DFT results

a-InGaZnO4 model prepared by cooling at 270 K/ps, O atom (neighbours Zn at 1.89 Å (which has 4 O), Zn at 1.90 Å (4 O), Zn at 1.99 Å (4 O), Zn at 2.10 Å (5 O)), quenched structure 6, no defects; r2SCAN meta-GGA (remark: not checked against measurements; a learned potential made the glass); initial-state oxygen 1s core-electron binding energy minus its mean value in the film without defects -0.14 eV